Calculated properties

| Compound | System | Theory | Remark | Result |
|---|---|---|---|---|
| a-HfO2 with an OH site density of 6.7 sites/nm² | reaction C4H10N* + H* → BuNH2 at a full inhibitor layer of butylamine (bound by BuNH2 + OH* → C4H10N* + H2O; 4.2 per nm²), 1.19 nm² periodic slab model | HSE06-D3(BJ)//r2SCAN+rVV10 | r2SCAN+rVV10 missed its lab check on layers' densities and losses; one patch of a glass that a learned potential made | activation barrier 0.70 eV; reaction energy (to the adsorbed products) 0.13 eV; reaction energy (to the separated products) 1.03 eV; desorption energy of the gaseous product 0.90 eV |
| amorphous Si3N4 with F and NH surface densities of 4.3 and 4.3 nm⁻², respectively | etch step (*N)2SiF2 + CF4(g) → (*N)SiF3 + *N(CF3) (CF4 breaking the Si-N back bond; once the site has reacted with 1 HF), attack on the 1.72 Å bond of the Si with pre-reaction bonds to F (1.58, 1.58 Å) and N (1.72, 1.74 Å), in a cell of 1.16 nm² | RPBE//r2SCAN+rVV10 | r2SCAN+rVV10 missed its lab check on barriers; its edge-sharing tetrahedra may be unusually reactive; one patch of a glass that a learned potential made; one site of one small amorphous model; the surface is metastable, as it has a lower form | activation barrier (from the adsorbed state) 3.75 eV; transition-state energy (relative to the separated reactants) 3.90 eV; reverse barrier 3.97 eV; overall barrier (largest rise from any state to a later one) 3.90 eV |
| a-SiO2 with an OH site density of 4.1 sites/nm² | reaction CCTBA → Co2(CO)5(C6H10)* + CO (CCTBA = dicobalt hexacarbonyl tert-butylacetylene), 1.45 nm² periodic slab model | HSE06-D3(BJ)//r2SCAN+rVV10 | r2SCAN+rVV10 missed its lab check on barriers; a lower path may exist; its electronic state is in doubt; one patch of a glass that a learned potential made; the saddle may be that of another motion; the slab has a lower form | activation barrier (from the adsorbed state) 1.60 eV; transition-state energy (relative to the separated reactants) 0.44 eV |
| otherwise clean Si(001)-2×1 | reaction F* + H* → HF(g) (recombinative desorption) at the two atoms of one dimer (Si-F and Ge-H), computational cell spanning 2.36 nm^2 | r2SCAN+rVV10 | this method missed its lab check on barriers | activation barrier 2.41 eV; reverse barrier (from the adsorbed products) 0.07 eV; overall barrier (largest rise from any state to a later one, desorption included) 2.66 eV |